Simulation summary

Within CCSD(T)//ωB97X-D3(BJ), the homogeneous gas-phase protolytic reaction between Ru(NH2)Cl3 and NH3 producing Ru(NH2)2Cl2 and HCl (remark: the same calculation in ωB97M-V missed its lab check on transition metals' reaction enthalpies) is found to have a H(products) − H(reactants) at 298 K of 5.1 kJ mol⁻¹.

Ir(hfac)(CO)2 + CH3OH → IrH(CH3O)(hfac)(CO)2 (gas phase, oxidative addition) (hfac: hexafluoroacetylacetonate) was studied in PBE0-D3(BJ)//ωB97X-D3(BJ) (remark: the same calculation in ωB97M-V missed its lab check on transition metals' reaction enthalpies), where its H(products) − H(reactants) at 298 K equals 33.7 kJ mol⁻¹.

Within PBE0-D3(BJ)//ωB97X-D3(BJ), the gas-phase oxidative addition of CH3OH to Ru(CH2CHCH2)2 to form RuH(CH2CHCH2)2(CH3O) (remark: the same calculation in ωB97M-V missed its lab check on transition metals' reaction enthalpies) is found to have a H(products) − H(reactants) at 298 K of -38.9 kJ mol⁻¹.

the gas-phase oxidative addition of HF to Ru(CO)4 to form RuHF(CO)4 was studied in ωB97M-V//ωB97X-D3(BJ) (remark: this method missed its lab check on transition metals' reaction enthalpies), where its H(products) − H(reactants) at 298 K equals -79.5 kJ mol⁻¹, its molar Gibbs energy change on reaction at 100 °C and a pressure of 1 bar equals -26.8 kJ mol⁻¹, its molar Gibbs energy change on reaction at 200 °C and a pressure of 1 bar equals -12.7 kJ mol⁻¹, its molar Gibbs energy change on reaction at 300 °C and a pressure of 1 bar equals 1.5 kJ mol⁻¹ and its molar Gibbs energy change on reaction at 400 °C and a pressure of 1 bar equals 15.5 kJ mol⁻¹.

Within CCSD(T)//ωB97X-D3(BJ), the homogeneous gas-phase protolytic reaction between NiCl2 and H2O2 producing Ni(OOH)Cl and HCl (remark: the same calculation in ωB97M-V missed its lab check on transition metals' reaction enthalpies; a large T1 diagnostic) is found to have a H(products) − H(reactants) at 298 K of 36.4 kJ mol⁻¹.

Within ωB97M-V//ωB97X-D3(BJ), the gas-phase reaction Mo(MeCp)(CO)(NO) + C6H5OH → MoH(OC6H5)(MeCp)(CO)(NO) (second reactant: a molecular model of a phenolic hydroxyl; surface modeled: an oxidised carbon mask, or a resist) (remark: not checked against measurements; the path may end in a higher isomer of the product) is found to have a H(products) − H(reactants) at 298 K of -108.4 kJ mol⁻¹, a molar Gibbs energy change on reaction at 100 °C and a pressure of 1 bar of -37.5 kJ mol⁻¹, a molar Gibbs energy change on reaction at 200 °C and a pressure of 1 bar of -17.2 kJ mol⁻¹, a molar Gibbs energy change on reaction at 300 °C and a pressure of 1 bar of 3.0 kJ mol⁻¹ and a molar Gibbs energy change on reaction at 400 °C and a pressure of 1 bar of 23.3 kJ mol⁻¹.

MoOCl3 + SiCl3 → MoOCl2 + SiCl4 (abstraction, gas phase) was studied in PBE0-D3(BJ)//ωB97X-D3(BJ) (remark: the same calculation in ωB97M-V missed its lab check on transition metals' reaction enthalpies), where its H(products) − H(reactants) at 298 K equals -120.1 kJ mol⁻¹.

the gas-phase protolysis Hf(NH2)2F2 + NH3 → Hf(NH2)3F + HF was studied in r²SCAN-D4//ωB97X-D3(BJ) (remark: the same calculation in ωB97M-V missed its lab check on transition metals' reaction enthalpies), where its H(products) − H(reactants) at 298 K equals 119.6 kJ mol⁻¹.

the gas-phase reaction Ru(cyclo[CHCHCHCHN])(EtCp) + SiF(OSiH3)3 → Ru(cyclo[CHCHCHCHN])F + Si(OSiH3)3(cyclo[C(CH2CH3)CHCHCHCH]) (second reactant: a molecular model of a fluoride; surface modeled: silica) was studied in r²SCAN-D4//ωB97X-D3(BJ) (remark: not checked against measurements), where its H(products) − H(reactants) at 298 K equals 383.5 kJ mol⁻¹.

Within PW6B95-D3(BJ)//ωB97X-D3(BJ), the gas-phase ligand exchange Rh(C2H4)2(acac) + Si2H6 → RhH(C2H4)2 + CH3C(O)CHC(CH3)OSiH2SiH3 (acac: acetylacetonate) (remark: not checked against measurements) is found to have a H(products) − H(reactants) at 298 K of 96.0 kJ mol⁻¹.

the homogeneous gas-phase protolytic reaction between WH2Cl4 and H2 producing WH3Cl3 and HCl was studied in ωB97M-V//ωB97X-D3(BJ) (remark: this method missed its lab check on transition metals' reaction enthalpies), where its H(products) − H(reactants) at 298 K equals 19.5 kJ mol⁻¹, its molar Gibbs energy change on reaction at 100 °C and a pressure of 1 bar equals 11.4 kJ mol⁻¹, its molar Gibbs energy change on reaction at 200 °C and a pressure of 1 bar equals 9.4 kJ mol⁻¹, its molar Gibbs energy change on reaction at 300 °C and a pressure of 1 bar equals 7.7 kJ mol⁻¹ and its molar Gibbs energy change on reaction at 400 °C and a pressure of 1 bar equals 6.1 kJ mol⁻¹.

the ligand redistribution IrCl3(g) + SiH2I2(g) → IrCl2I(g) + SiH2ClI(g) was studied in PW6B95-D3(BJ)//ωB97X-D3(BJ) (remark: not checked against measurements; strong spin-orbit coupling is left out), where its H(products) − H(reactants) at 298 K equals -69.8 kJ mol⁻¹.

Within ωB97M-V//ωB97X-D3(BJ), the gas-phase oxidative addition Rh(MeCp) + Cl2 → Rh(MeCp)Cl2 (remark: this method missed its lab check on transition metals' reaction enthalpies) is found to have a H(products) − H(reactants) at 298 K of -429.3 kJ mol⁻¹, a molar Gibbs energy change on reaction at 100 °C and a pressure of 1 bar of -367.8 kJ mol⁻¹, a molar Gibbs energy change on reaction at 200 °C and a pressure of 1 bar of -350.6 kJ mol⁻¹, a molar Gibbs energy change on reaction at 300 °C and a pressure of 1 bar of -333.3 kJ mol⁻¹ and a molar Gibbs energy change on reaction at 400 °C and a pressure of 1 bar of -316.1 kJ mol⁻¹.

the ligand redistribution InHF2(g) + BH3(g) → InH2F(g) + BH2F(g) was studied in CCSD(T)//ωB97X-D3(BJ) (remark: not checked against measurements), where its H(products) − H(reactants) at 298 K equals -91.0 kJ mol⁻¹.

Within ωB97M-V//ωB97X-D3(BJ), the gas-phase protolysis Cu(acac)2 + CH3CH(CH3)OH → Cu(CH3CH(CH3)O)(acac) + Hacac (Hacac: acetylacetone (enol), acac: acetylacetonate) (remark: this method missed its lab check on transition metals' reaction enthalpies) is found to have a H(products) − H(reactants) at 298 K of 98.2 kJ mol⁻¹, a molar Gibbs energy change on reaction at 100 °C and a pressure of 1 bar of 89.9 kJ mol⁻¹, a molar Gibbs energy change on reaction at 200 °C and a pressure of 1 bar of 88.1 kJ mol⁻¹, a molar Gibbs energy change on reaction at 300 °C and a pressure of 1 bar of 86.5 kJ mol⁻¹ and a molar Gibbs energy change on reaction at 400 °C and a pressure of 1 bar of 84.9 kJ mol⁻¹.

Within PBE0-D3(BJ)//ωB97X-D3(BJ), the homogeneous gas-phase protolytic reaction between HfH2Cl2 and H2 producing HfH3Cl and HCl (remark: the same calculation in ωB97M-V missed its lab check on transition metals' reaction enthalpies) is found to have a H(products) − H(reactants) at 298 K of 206.1 kJ mol⁻¹.

Within PBE0-D3(BJ)//ωB97X-D3(BJ), the gas-phase reaction WOCl4 + CH3CH(CH3)OH → WO(CH3CH(CH3)O)Cl3 + HCl (remark: the same calculation in ωB97M-V missed its lab check on transition metals' reaction enthalpies) is found to have a H(products) − H(reactants) at 298 K of -35.0 kJ mol⁻¹.

the gas-phase protolysis Ti(OH)F3 + H2O → Ti(OH)2F2 + HF was studied in ωB97M-V//ωB97X-D3(BJ) (remark: this method missed its lab check on transition metals' reaction enthalpies), where its H(products) − H(reactants) at 298 K equals 42.9 kJ mol⁻¹, its molar Gibbs energy change on reaction at 100 °C and a pressure of 1 bar equals 41.4 kJ mol⁻¹, its molar Gibbs energy change on reaction at 200 °C and a pressure of 1 bar equals 40.8 kJ mol⁻¹, its molar Gibbs energy change on reaction at 300 °C and a pressure of 1 bar equals 40.0 kJ mol⁻¹ and its molar Gibbs energy change on reaction at 400 °C and a pressure of 1 bar equals 39.0 kJ mol⁻¹.

Within ωB97M-V//ωB97X-D3(BJ), the ligand redistribution InH(CH3)2(g) + AlH3(g) → InH2(CH3)(g) + AlH2(CH3)(g) (remark: not checked against measurements) is found to have a H(products) − H(reactants) at 298 K of -25.4 kJ mol⁻¹, a molar Gibbs energy change on reaction at 100 °C and a pressure of 1 bar of -33.2 kJ mol⁻¹, a molar Gibbs energy change on reaction at 200 °C and a pressure of 1 bar of -35.4 kJ mol⁻¹, a molar Gibbs energy change on reaction at 300 °C and a pressure of 1 bar of -37.7 kJ mol⁻¹ and a molar Gibbs energy change on reaction at 400 °C and a pressure of 1 bar of -40.0 kJ mol⁻¹.

Within ωB97M-V//ωB97X-D3(BJ), the bimolecular gas-phase insertion step SiF2 + Pt(CH3)2(CO)2 → Pt(SiF2CH3)(CH3)(CO)2 (remark: this method missed its lab check on transition metals' reaction enthalpies) is found to have a H(products) − H(reactants) at 298 K of -235.0 kJ mol⁻¹, a molar Gibbs energy change on reaction at 100 °C and a pressure of 1 bar of -170.9 kJ mol⁻¹, a molar Gibbs energy change on reaction at 200 °C and a pressure of 1 bar of -153.5 kJ mol⁻¹, a molar Gibbs energy change on reaction at 300 °C and a pressure of 1 bar of -136.2 kJ mol⁻¹ and a molar Gibbs energy change on reaction at 400 °C and a pressure of 1 bar of -119.1 kJ mol⁻¹.

Within CCSD(T)//ωB97X-D3(BJ), WF6 + GeH3 → WF5 + GeH3F (abstraction, gas phase) (remark: the same calculation in ωB97M-V missed its lab check on transition metals' reaction enthalpies; strong spin-orbit coupling is left out) is found to have a H(products) − H(reactants) at 298 K of -33.7 kJ mol⁻¹.

Within r²SCAN-D4//ωB97X-D3(BJ), the homogeneous gas-phase protolytic reaction between PtCl2(CO)2 and HBr producing PtBrCl(CO)2 and HCl (remark: the same calculation in ωB97M-V missed its lab check on transition metals' reaction enthalpies) is found to have a H(products) − H(reactants) at 298 K of -18.6 kJ mol⁻¹.

the gas-phase ligand exchange Sc(N(CH3)2)3 + Zn(C2H5)2 → Sc(N(CH3)2)2(C2H5) + Zn(N(CH3)2)(C2H5) was studied in r²SCAN-D4//ωB97X-D3(BJ) (remark: not checked against measurements), where its H(products) − H(reactants) at 298 K equals 71.2 kJ mol⁻¹.

Within r²SCAN-D4//ωB97X-D3(BJ), the gas-phase protolysis Al(CH3CH(CH3)O)(CH3)2 + CH3CH2OH → Al(CH3CH(CH3)O)(CH3CH2O)(CH3) + CH4 is found to have a H(products) − H(reactants) at 298 K of -143.7 kJ mol⁻¹.